DFT results

PBE gives BaLi₂ (P6/mmm) a bulk modulus of 11 GPa. MACE-MPA-0 (machine-learned potential) gives WMoN₂ (P3m1) a bulk modulus of 203 GPa. SevenNet-0 (machine-learned potential) gives SrPbO₃ (Pm3̄m) a bulk modulus of 103 GPa. PBEsol gives InSc₂N₃ (P3̄m1) a bulk modulus of 202 GPa.